Simulation summary

crystal; symmetry; method; result
Ti4CdAg; Pmmn; r2SCAN; lowest optical phonon at the zone centre (negative if imaginary) 68.59 cm⁻¹
Sn₇Nb₁₀; P3̄1m; PBEsol; lowest optical phonon at the zone centre (negative if imaginary) 67.49 cm⁻¹
ZnNaCsS₂; C2/c; r²SCAN0; calculated band gap 4.54 eV
Ta₂Mo₂S₅Te₃; P3m1; HISS; calculated band gap 0.00 eV